compound & symmetry & system & functional & remark & result \\
\hline
amorphous 5:1:3 indium-gallium-zinc oxide & - & Zn atom (neighbours O at 1.87, 2.02 and 2.31 Å; H at 1.60 Å; nearest metal Zn at 2.88 Å; 1.6 Å from the defect) at an O vacancy holding one H (charge +1; as H on metal; the missing O was bonded to 3 In and 1 Zn; nearest metals Zn at 1.8 Å, In at 2.2 Å, In at 2.3 Å, In at 2.5 Å and In at 3.6 Å) & r²SCAN & such values missed their lab check; a learned potential made the glass & ⁶⁷Zn quadrupole coupling C_Q (eQV_zz/h) 38.4 MHz; asymmetry parameter of the nuclear quadrupole interaction 0.71 \\
gaseous ReF3⁻ & - & quartet, anion of: rhenium trifluoride & B2GP-PLYP-D3(BJ)//ωB97X-D3(BJ) & - & quartet-to-sextet electronic energy change 0.39 eV \\
clean Si(001)-(2×1) whose top two atomic layers are Ge & - & reaction SiHCl3(g) → SiHCl2* + Cl* (dissociative adsorption; the two halves go to the two atoms of one dimer) at whichever two nearby dimer atoms give the lowest path (bare Ge and bare Ge), 2.36 nm² supercell & transition-state theory on HSE06-D3(BJ)//r²SCAN+rVV10 & r2SCAN+rVV10 missed its lab check on barriers & log10(k/s⁻¹) from the adsorbed state at 800 °C 9.8; log10(k/s⁻¹) from the adsorbed state at 1000 °C 10.1 \\
non-crystalline SiO$_{2}$ with 4.1 surface OH groups per square nanometer & - & reaction [CH2O3S]H* + RuO4 → [CH2O3S]ORuO2(OH)* at a full inhibitor layer of methanesulfonic acid (bound by MeSO3H + OH* → CH3SO3* + H2O; 3.4 per nm²), less one molecule per cell,, surface cell area 1.45 nm² & ωB97M-V//r²SCAN+rVV10 & not checked against measurements; one patch of a glass that a learned potential made; the slab has a lower form & E(adsorbed products) − E(separated reactants) -2.04 eV \\
otherwise H-passivated 4H-SiC(000$\bar{1}$) surface with bilayer-high steps & - & reaction CH3* + H* → CH2* + H2(g) (elimination from an adsorbed fragment; the group's H leaves with the other site's H, and its C atom bonds to that site) at an atom of a step's edge and the lower terrace's nearest (Si-CH3 and C-H), 2.62 nm² supercell & rev-vdW-DF2//r²SCAN+rVV10 & not checked against measurements & activation energy 4.44 eV; barrier for the back reaction of the adsorbed products 2.18 eV \\
amorphous Si$_{3}$N$_{4}$ with 4.3 NH$_{2}$ and 4.3 NH per 100 Å² of surface & - & reaction Mo(cht)(CO)3 → Mo(cht)(CO)2* + CO (Mo(cht)(CO)3 = tricarbonyl(cycloheptatriene)molybdenum) at a full inhibitor layer of acetic acid (bound by AcOH + NH2* → C2H3O2* + NH3; 4.3 per nm²), less one molecule per cell,, in-plane cell area 1.16 nm², pressure of the gas 10 Pa & transition-state theory on HSE06-D3(BJ)//r²SCAN+rVV10 & not checked against measurements; its edge-sharing tetrahedra may be unusually reactive; one patch of a glass that a learned potential made; the slab has a lower form; with estimated vibrations & log10 of the forward rate constant from the adsorbed state (s⁻¹) at 250 °C -4.1 \\
titanium nitride & #225 & isolated [111] wire in vacuum, 0.79 nm in diameter,, 38-atom Ti$_{19}$N$_{19}$ repeat unit & PBEsol on rescaled r²SCAN geometries & - & N(E$_{F}$) 0.898 states/(eV atom) \\
amorphous Si$_{2}$N$_{2}$O substrate exposing 1.7 NH$_{2}$, 3.4 OH and 3.4 NH sites per square nanometer & - & reaction N-H* + PH2(tBu) → N-PH2* + isobutane (PH2(tBu) = (tert-butyl)phosphine), surface cell area 1.18 nm² & ωB97M-V//r²SCAN+rVV10 & not checked against measurements; its edge-sharing tetrahedra may be unusually reactive; one patch of a glass that a learned potential made; the slab has a lower form & E(adsorbed products) − E(separated reactants) -0.47 eV; reaction energy between isolated reactants and isolated products -0.19 eV; reaction energy between isolated reactants and isolated products, surface annealed -0.30 eV; energy required to desorb the gaseous product 0.28 eV \\